Nb₁₄WAu (Cmmm)
functional: DFT (r2SCAN)
unscreened plasma energy of free electrons: 5.28 eV
least unscreened plasma energy over polarisations: 4.70 eV
lowest plasmon: 11.87 eV
plasmonic quality −ε1/ε2 at 633 nm: 0.37
sunlight absorbed by an opaque piece: 31 %
daylight through a 10 nm film: 19 %